Computed values

At the HSE06 + spin-orbit coupling level, holes in monoclinic BiAsSe3 [P21/m] shows a Seebeck coefficient at 900 K and a carrier concentration of 1e+18 cm⁻³ of 50 μV/K, a Seebeck coefficient at 900 K and a carrier concentration of 1e+19 cm⁻³ of 157 μV/K, a Seebeck coefficient at 900 K and a carrier concentration of 1e+20 cm⁻³ of 215 μV/K and a Seebeck coefficient at 900 K and a carrier concentration of 1e+21 cm⁻³ of 96 μV/K.

At the r²SCAN level, Na5Ho4Si4O16F [I-4] (at 300 K) shows a cutoff frequency for 50% of the phonon heat transport in 100 nm grains of 55 cm^-1 and a cutoff frequency for 90% of the phonon heat transport in 100 nm grains of 233 cm^-1.